First-principles data

At the r2SCAN level, cubic Co4NbRh [F-43m] (moments aligned ↑↑↓↓) shows a N(E) within ~0.2 eV of EF of 1.273 states/eV per atom and a highest spin moment of any atom of 1.211 Bohr magnetons.

At the r2SCAN level, hexagonal HfN (hafnium mononitride) [P-62m] (remark: doubtful: the average over energy may be far from the value at the Fermi level itself, and can even change the other way) shows a N(E) within ~0.2 eV of EF of 0.528 states/eV per atom.